We ran harmonic transition-state theory on rev-vdW-DF2 on SiCl4* → SiCl3* + Cl* on Co/Si-terminated CoSi(100) with 2.6 acac per nm² (1.56 nm² cell, acac: acetylacetonate) (remark: this method missed its lab check on clean surfaces' barriers; may be too fast, as any rise to the separated fragments isn't counted) and found that its log₁₀ of the forward rate constant k_f (s⁻¹) at 200 °C is -2.6, its log₁₀ of the forward rate constant k_f (s⁻¹) at 300 °C is 0.1, its log₁₀ of the forward rate constant k_f (s⁻¹) at 400 °C is 2.1 and its log10 γ (reaction probability per gas-phase collision with the surface, no blocking by the layer, 300 °C) is -12.2. We ran r2SCAN on HSE06 geometries on an iron-for-gallium substitution neighboring a zinc-for-gallium substitution in alpha-GaN (charge -1, spin 5/2, about Cs symmetry, nucleus: Ga with 4 N at 1.94 to 1.95 Å, 3.19 Å from the atom with the most spin) and found that its nuclear quadrupole coupling constant (NQCC) of gallium-69 is -1.96 MHz and its N↑ − N↓ in the atom's Voronoi cell is 0.009 electrons. We ran LAK on r2SCAN geometries on a Ga atom (bonded to 5 O at 1.84 to 2.22 Å) in amorphous InGaO_x (In/Ga = 2/1) (defect-free, quenched sample 6) (remark: such values missed their lab check; a learned potential made the glass) and found that its ⁷¹Ga quadrupolar coupling constant C_Q is -25.5 MHz. When C_Al near the a-Al2O3/a-InGaZnO4 interface (0.1 Å into the amorphous Al2O3 from interface 2, at a site bonded to 4 O, Fermi level at the VBM of amorphous InGaZnO4, against graphite and fcc Al) is calculated with HISS (remark: one site in one model; includes a wider rearrangement of the stack; not converged with the cell's size; a hybrid's energy for a metal is a doubtful reference; not checked against measurements), the formation energy of the defect with charge q = +1 is 2.53 eV. We ran rev-vdW-DF2 on the reaction Ir(EtCp)(chd)* + O* → Ir(cyclo[C(CH2CH2)CHCHCHCH])(chd)* + OH* on Ir(100) (chd: 1,3-cyclohexadiene) (remark: this method puts whole depositions too far uphill; an adsorbed state has a lower form, perhaps behind a barrier; an adsorbate's ring lies on the surface, and has nearly left its metal) and found that its energy of reaction with all species adsorbed separately is -4.20 eV. When an In atom (with a share of the trapped electrons; neighbours O at 2.06, 2.12, 2.18 and 2.38 Å; nearest metal In at 2.71 Å; 3.91 Å from the defect) at interstitial H (charge -1; as a hydroxyl; nearest metals In at 2.4 Å, Ga at 2.6 Å, In at 2.6 Å, In at 2.7 Å and In at 2.8 Å) in amorphous In-Ga oxide (In:Ga = 3:1) is calculated with LAK ΔSCF on r2SCAN geometries (remark: not checked against measurements; a learned potential made the glass; it may ionize in a larger cell; metals trap two of the electrons, and in HSE06 such forms are almost never as stable as charge +1; without the cell's charged background, about 0.2 eV higher per unit of positive charge), the In 3d XPS binding energy shift vs. the mean over In atoms in the defect-free film is -0.92 eV. We ran DD-PBE0 on HSE06 geometries on interstitial silver in corundum (Al2O3) (charge +2, spin 1/2, about Ci symmetry, nucleus: O with 4 Al at 1.92 to 2.10 Å and 1 Ag at 2.07 Å, 2.07 Å from the atom with the most spin, mean of 4 alike) and found that its ¹⁷O A_iso is -42.5 MHz, its ¹⁷O anisotropic hfi parameter (A∥ − a)/2 is -24.1 MHz and its N↑ − N↓ in the atom's Voronoi cell is 0.131 electrons. When an O atom (bonded to 1 In and 2 Ga; 3.43 Å from the defect) at interstitial H (charge -1; as H on metal; nearest metals In at 1.8 Å, In at 2.0 Å, Ga at 2.8 Å, Ga at 2.8 Å and In at 3.2 Å) in amorphous InGaO_x (In/Ga = 1/5) is calculated with r2SCAN meta-GGA (remark: not checked against measurements; a learned potential made the glass; usually not the lowest form at this charge; includes a lasting rearrangement of the glass; without the cell's charged background, about 0.2 eV higher per unit of positive charge; with the core hole its sign may differ), the initial-state contribution to the O 1s binding energy shift from the average over O atoms in the defect-free film is -0.52 eV and the initial-state O 1s core-level binding energy shift relative to the same atom in the defect-free structure is -0.24 eV. We ran r2SCAN meta-GGA on the nearest metal to an H on metal at an O vacancy holding two H (charge +2) in amorphous InGaO_x (In/Ga = 1/2) (remark: such values missed their lab check; a learned potential made the glass; some sites aren't minima in HSE06; some sites include a lasting rearrangement of the glass) and found that its mean absolute ⁷¹Ga quadrupolar coupling constant C_Q over 8 sites where that atom is Ga is 25.4 MHz, its minimum magnitude of C_Q(⁷¹Ga) over 8 such Ga sites is 12.5 MHz, its absolute ⁷¹Ga C_Q (highest of 8 sites where that metal is Ga) is 37.4 MHz, its 1σ dispersion of the absolute quadrupole coupling constant C_Q of gallium-71 over 8 sites occupied by gallium is 8.1 MHz, its site-averaged size of the nuclear quadrupole coupling constant C_Q of ⁷¹Ga over 4 sites with 3 O and 1 H neighbors is 22.5 MHz and its site-averaged size of the nuclear quadrupole coupling constant C_Q of ⁷¹Ga over 4 sites with 4 O and 1 H neighbors is 28.2 MHz. We ran TASK on the P_Si defect near the polar-face SiO2/4H-SiC interface (5.8 Å into the 4H-SiC from interface 1, the Si face, (0001), of 4H-SiC against SiO2) (remark: one site in one model; shallow levels aren't counted) and found that its charge state stable throughout the bandgap of 4H-SiC is 1 e. When the reaction Rh(EtCp)(chd)* → Rh(EtCp)* + chd* on Rh(211) precovered with 7.9 O per nm² (1.78 nm² cell, chd: 1,3-cyclohexadiene) is calculated with harmonic transition-state theory on rev-vdW-DF2 (remark: this method missed its lab check on clean surfaces' barriers; the layer rearranges into a higher form than its reference, and a lower one may exist; may be too fast, as any rise to the separated fragments isn't counted), the log10 γ (reaction probability per gas-phase collision with the surface, no blocking by the layer, 300 °C) is 0.0. We ran r2SCAN+rVV10//rev-vdW-DF2 on the reaction Ru(CH3)Cp(CO)2* → RuCp(CO)2* + CH3* on Ru(0001) precovered with 7.5 CO per nm² (1.59 nm² cell) (remark: the same calculation in rev-vdW-DF2 missed its lab check on clean surfaces' barriers) and found that its energy barrier for the surface reaction from the adsorbed initial state is 0.47 eV, its transition-state energy relative to the gas-phase reactant is -2.50 eV and its ΔE_a,app (covered − clean), with gas-phase reference states is 0.40 eV. When the etch step CF4(g) → CF3 (on 1 Ag) + F (on 3 Ag) (CF4 breaking its C-F bond) on clean (111) surface of silver (1.15 nm² cell) is calculated with r2SCAN+rVV10, the Bader charge of the reacting Ag atom at the transition state is 0.13 e, the Bader charge of the reacting C atom at the transition state is 2.15 e and the Bader charge of the reacting F atom at the transition state is -0.67 e. When an F atom (bonded to Si, and to Hf of the surface; F-Si 1.68 Å, F-surface Hf 2.32 Å) of intact adsorbed SiF4 on bare monoclinic-phase HfO2 (-111) substrate (coverage 0.76 per nm²) is calculated with PBEsol ΔSCF on r2SCAN+rVV10 geometries (remark: its lab check passed, but had no case like this; at best metastable, as a reacted form is lower), the E_B(F 1s) (adsorbate-free surface E_vac = 0, calibrated to one experimental line) is 691.97 eV. We ran ωB97M-V//ωB97X-D3(BJ) on the gas-phase dissociation CrCp(CO)(NO) → CrCp(NO) + CO (remark: not checked against measurements; spin-contaminated; a ground state's spin is unsure) and found that its dissociation energy at 0 K is 1.21 eV. When 7.5 F/nm² adsorbed on the initially bare 4H-SiC (11-20) surface (1.07 nm² cell) is calculated with RPBE//r2SCAN+rVV10 (remark: r2SCAN+rVV10 missed its lab check on level shifts), the ΔV_vac relative to the unmodified surface, referenced to the bulk-like potential in the slab interior is 1.17 eV.